## amorphous Si3N4 with 4.3 NH2 and 4.3 NH per nm², tricarbonyl(trimethylenemethane)ruthenium adsorbed on a full inhibitor layer of benzenethiol (bound by PhSH + NH2* → C6H5S* + NH3; 3.4 per nm²), less one molecule per cell,, 1.16 nm² cell, gas at 10 Pa
transition-state theory on rev-vdW-DF2//r²SCAN+rVV10 results
remark: not checked against measurements; one patch of a glass that a learned potential made; the slab has a lower form; with estimated vibrations
log10 of the fractional coverage of physisorbed or chemisorbed intact molecules in equilibrium with the gas at 250 °C, not counting reactions: -10.1

## methyl-terminated amorphous SiO2 with residual OH (2.8 Si-CH3 and 1.4 OH per nm²), a model of SiOCH, pentakis(dimethylamido)tantalum adsorbed, 1.45 nm² supercell, gas pressure 10 Pa
transition-state theory on optB88-vdW//r²SCAN+rVV10 results
remark: not checked against measurements; one patch of a glass that a learned potential made; the slab may have a lower form
log10 of the fractional coverage of physisorbed or chemisorbed intact molecules in equilibrium with the gas at 250 °C, not counting reactions: -5.0

## bare Ru(0001), RuO4 adsorbed on a full inhibitor layer of pivalic acid (bound by tBuCOOH → C5H9O2* + ½ H2; 3.8 per nm²), 1.57 nm² cell, gas at 10 Pa
transition-state theory on r²SCAN+rVV10 results
remark: not checked against measurements; the inhibitors move aside, over an unknown barrier; with estimated vibrations
log10 of the fractional coverage of physisorbed or chemisorbed intact molecules in equilibrium with the gas at 250 °C, not counting reactions: 0.0